First-principles data

## Cs$_{2}$O$_{8}$Pt$_{3}$ (C2/m)
hybrid DFT (HSE06) results
theoretical electronic band gap: 0.00 eV

## LaPdSn$_{2}$ (Cmcm)
DFT (r2SCAN) results
V$_{zz}$ at the La nucleus: 5.17 ×10²¹ V/m²
η of the EFG at La: 0.51
magnitude of C$_{Q}$(La): 25.7 MHz
highest La NQR frequency: 5.37 MHz

## CaPdSc (P4/nmm)
DFT (r2SCAN) results
formation energy per atom: -0.57 eV/atom

## CoFeV$_{6}$ (P4/mmm)
DFT (r2SCAN) results
d ln μ/d ln V of the magnetic moment μ: 5.39
incompressibility K: 162 GPa